Calculated properties

According to DFT (r2SCAN), CoSc<sub>7</sub>Cl<sub>12</sub> (space group R-3) has an average volume per atom of 23 Å³/atom.